Calculated properties

At the derived from AMSET without the carriers' screening of phonons (r²SCAN's bands fitted to HSE06's, with spin-orbit coupling), and from the phonons' Boltzmann equation (r²SCAN+rVV10) level, ordered MoTe1.5Se0.5 [P6_3/mmc] (temperature: 300) shows a peak figure of merit with electrons at 900 K for the lattice scaled from 300 K of 0.76.

At the derived from AMSET without the carriers' screening of phonons (r²SCAN's bands fitted to HSE06's, with spin-orbit coupling), and from the phonons' Boltzmann equation (r²SCAN+rVV10) level, ordered MgSnAs0.5P1.5 [C2] shows a peak figure of merit with electrons at 900 K for the lattice scaled from 300 K of 0.35.

At the derived from AMSET without the carriers' screening of phonons (r²SCAN's bands fitted to HSE06's, with spin-orbit coupling), and from the phonons' Boltzmann equation (r²SCAN+rVV10) level, MgAs4 [P4_12_12] (temperature: 300) shows a peak figure of merit with electrons at 900 K for the lattice scaled from 300 K of 1.52.

According to derived from AMSET without the carriers' screening of phonons (r²SCAN's bands fitted to HSE06's, with spin-orbit coupling), and from the phonons' Boltzmann equation (r²SCAN), Pd3TeO6 [C2/m] (temperature: 300) has a peak figure of merit with electrons at 900 K for the lattice scaled from 300 K of 0.15.